Computed values

According to r²SCAN, the (110) surface of tetragonal NiPt4 in I4/m, no. 87 (outermost layer a half layer of Ni, subsurface Pt) has an E_surf of 2.1 J/m^2. At the r²SCAN level, the point defect V_Cr[0] in orthorhombic CrCoSi in Pnma, no. 62 (Cr-rich) shows an unrelaxed defect formation energy of 2.83 eV. At the r2SCAN with HSE06 band edges level, the point defect V_Hf in monoclinic Sr3CaHf4O12 in Pm, no. 6 (site 2c at 0.49 0.25 0.97) (remark: further charges may be stable) shows an unpaired-electron count n_unp at a net charge of +4 of 2, an unpaired-electron count n_unp at a net charge of 0 of 0.00 and an unpaired-electron count n_unp at a net charge of -4 of 0.00. At the r²SCAN level, the (103) surface of tetragonal Ba2CaCu2HgO6 in P4/mmm, no. 123 (outermost layer O, subsurface O and Ba, from the bulk band edges) shows an electron affinity of 3.7 eV. At the r2SCAN with HSE06 band edges level, the point defect Tb_Na in orthorhombic KNaS in Pnma, no. 62 (remark: further charges may be stable) shows a ZPL energy for hole capture by the +1 charge state of 2.66 eV, a reorganisation energy λ for hole capture by a centre of charge +1 of 0.71 eV, an average phonon energy for hole capture in charge state +1 of 26 meV, a S (Huang–Rhys, lower bound) for h⁺ capture at q = +1 of 27.3, a classical hole capture barrier (q = +1) of 1.35 eV and a peak emission energy E_em for hole capture at charge +1 (if radiative) of 1.95 eV. At the PBE0 level, the (Be_B–H_i) defect complex in zinc-blende BN shows a (0/2−) charge transition level above the VBM of 5.38 eV. At the HSE06 level, the (100) surface of cubic MnSc2O4 in Fd-3m, no. 227 (outermost layer a half layer of Mn, subsurface 2 O, from the bulk band edges) shows a VBM depth below vacuum of 5.6 eV. According to r²SCAN, the (101) surface of tetragonal SrPd2Si2 in I4/mmm, no. 139 (outermost layer a half layer of Sr, subsurface Pd) has a work function Φ of 2.4 eV. At the HSE06 level, the (001) surface of monoclinic MnSO3·3H2O (outermost layer a half layer of H, subsurface a half layer of H and O, from the bulk band edges) shows an electron affinity of 0.0 eV. At the r2SCAN with HSE06 band edges level, P on Si's site in SrGa2Si2O8 in P21/c (site 4e at 0.45 0.7 0.06) (remark: further charges may be stable) shows a (1+/0) charge transition level above the VBM of 5.06 eV and a (1+/0) charge transition level below the CBM of 0.91 eV. Measurements on NbS2 (R3m) find a density of 4.4 g/cm³ (rhombohedral, 298 K). According to r2SCAN+rVV10, 3R-NbS2 has a convex hull distance ΔE_hull of 0.0 meV atom⁻¹ and a ρ of 4.40 g/cm^3. At the r²SCAN level, Te at infinite dilution in beta′-CuZn (remark: it replaces Zn) shows a solution energy referenced to the solute chemical potential at saturation of 2.80 eV and a volume change ΔV of 13.9 Å³ per solute atom.